Zr6SnBi2 (P31m), neutral Zr vacancy (4-fold site), 27-atom cell, from the pure elements / PBEsol / ΔEf 0.74 eV
W₂Mo₇Pt₃ (Pm, no. 6), Pt(W)⁰ center, 24-atom cell, from the pure elements / r2SCAN-L (remark: doubtful: it includes the strain energy of another functional's geometry) / ΔEf -0.88 eV
YNiCuZn (R3m, no. 160), Y(Cu)⁰ center, 32-atom cell, from the pure elements / MACE-MPA-0 (machine-learned potential) / ΔEf 0.98 eV
LaYAsSb (R3m, no. 160), Sbᵢ⁰ center, 28-atom cell, from the pure elements / HSE06 (remark: doubtful: it includes the strain energy of another functional's geometry) / ΔEf 2.66 eV
LaYBi (P4/nmm, no. 129), v(Y)⁰ center, 24-atom cell, from the pure elements / HSE06 (remark: doubtful: it includes the strain energy of another functional's geometry) / ΔEf 0.68 eV
BaPt₂Ga₂ (I4/mmm, no. 139), Baᵢ⁰ center, 25-atom cell, from the pure elements / MACE-MPA-0 (machine-learned potential) (remark: doubtful: the cell, or its vacuum, may be too small for this result) / ΔEf 2.60 eV
BaLaCuS₂Se (Cmcm, no. 63), Cu(S)⁰ center, 36-atom cell, from the pure elements / PET-MAD-S 1.6 (machine-learned potential) / ΔEf 4.77 eV
Fe4Co4Ni5 (I4/m), neutral Ni vacancy (next to 4 Fe and 8 Ni), 26-atom cell, from the pure elements / r2SCAN / ΔEf 1.90 eV
ordered W₀.₅Mo₀.₅ (R3, no. 146), W(Mo)⁰ center (14-fold site), 32-atom cell, Mo-rich / PBEsol / ΔEf -0.17 eV
SrCa3Zn8 (P3m1), neutral Zn vacancy (site 4 of 4), 36-atom cell, from the pure elements / r2SCAN+SOC (remark: doubtful: it includes the strain energy of another functional's geometry) / ΔEf 0.97 eV
CsSiTe₃ (Cc, no. 9), v(Si)⁰ center (site 1 of 2), 40-atom cell, from the pure elements / LDA (remark: doubtful: it includes the strain energy of another functional's geometry) / ΔEf 1.40 eV
Sr₂FeO₃F (I4mm, no. 107), v(Sr)⁰ center (next to 4 F and 5 O), 28-atom cell, from the pure elements / HSE06 (remark: doubtful) / ΔEf 7.71 eV
ordered InAs₀.₈₇₅Sb₀.₁₂₅ (R3, no. 146), As(In)⁰ center (site 2 of 4), 32-atom cell, from the pure elements / r2SCAN / ΔEf 1.01 eV
Zr₂CuS₄ (I4₁/amd, no. 141), v(Cu)⁰ center, 28-atom cell, from the pure elements / HSE06 (remark: doubtful: it includes the strain energy of another functional's geometry) / ΔEf -0.02 eV
Zr₃Ta₃Al₂C₄ (P3m1, no. 156), v(Zr)⁰ center (site 1 of 3), 36-atom cell, from the pure elements / OFR2 (remark: doubtful: it includes the strain energy of another functional's geometry) / ΔEf 4.97 eV
ordered WSe₁.₅Te₀.₅ (P3m1, no. 156), v(Se)⁰ center (site 3 of 6), 36-atom cell, from the pure elements / rev-vdW-DF2 / ΔEf 3.35 eV
Cs₄HCl₂Br (P2/m, no. 10), v(Cl)⁰ center (site 2 of 2), 32-atom cell, from the pure elements / r2SCAN / ΔEf 4.65 eV
WTiMo₂Se₈ (Pmm2, no. 25), Moᵢ⁰ center, 24-atom cell, from the pure elements / OFR2 (remark: doubtful: it includes the strain energy of another functional's geometry) / ΔEf 2.83 eV
ordered In₀.₆Al₀.₄Sb (Cm, no. 8), In(Sb)⁰ center (site 3 of 3), 30-atom cell, from the pure elements / PBEsol / ΔEf 1.71 eV
ScHf₂NbO₈ (I4̄, no. 82), v(Hf)⁰ center (4-fold site), 24-atom cell, from the pure elements / BEEF-vdW (remark: doubtful: it includes the strain energy of another functional's geometry) / ΔEf 15.88 eV
Rb₂CaMgSb₂ (P4̄m2, no. 115), Mg(Ca)⁰ center, 24-atom cell, from the pure elements / PBEsol / ΔEf 0.75 eV
Ti₃VC₂N₂ (Cm, no. 8), Bᵢ⁰ center, 32-atom cell, from the pure elements / PET-MAD-S 1.6 (machine-learned potential) / ΔEf 1.97 eV
ordered Zr₀.₄Ti₀.₆C (R3̄m, no. 166), Ti(Zr)⁰ center, 40-atom cell, from the pure elements / PBEsol / ΔEf 0.06 eV
MgCdZn₄S₆ (P3m1, no. 156), Mg(Zn)⁰ center (site 3 of 4), 36-atom cell, from the pure elements / PBEsol / ΔEf -1.18 eV
BaSrZnWO₆ (F4̄3m, no. 216), Zn(Sr)⁰ center, 40-atom cell, from the pure elements / r2SCAN+rVV10 (remark: doubtful: the cell's symmetry or starting geometry may have kept it from a lower structure) / ΔEf 7.51 eV
MoSi (P4/nmm), neutral Si-on-Mo antisite, 32-atom cell, Mo-rich / LDA (remark: doubtful: it includes the strain energy of another functional's geometry) / ΔEf 2.97 eV
NbFeIr₂ (P4/mmm, no. 123), Fe(Ir)⁰ center, 32-atom cell, from the pure elements / TM (remark: doubtful: it includes the strain energy of another functional's geometry) / ΔEf 1.10 eV
CsCaN₃O₆ (R3, no. 146), Csᵢ⁰ center, 44-atom cell, from the pure elements / HSE06 (remark: doubtful: it includes the strain energy of another functional's geometry) / ΔEf 2.77 eV
Pd3AuTe8 (C2/m), neutral Pd vacancy (site 2 of 2), 36-atom cell, from the pure elements / r2SCAN+rVV10+SOC (remark: doubtful: it includes the strain energy of another functional's geometry) / ΔEf 1.58 eV
HfS₂ (Fd3̄m, no. 227), v(S)⁰ center, 24-atom cell, S-rich / HSE06 (remark: doubtful: it includes the strain energy of another functional's geometry) / ΔEf 4.06 eV
Ru₆CoCuAl₈ (P4/mmm, no. 123), Co(Ru)⁰ center (site 3 of 4), 32-atom cell, from the pure elements / r2SCAN / ΔEf 0.48 eV
ThTa2O7 (P-1), neutral Th vacancy, 40-atom cell, from the pure elements / PBEsol (remark: doubtful: it relaxed to a cell whose proportions differ from the given one's by over 8%) / ΔEf 17.25 eV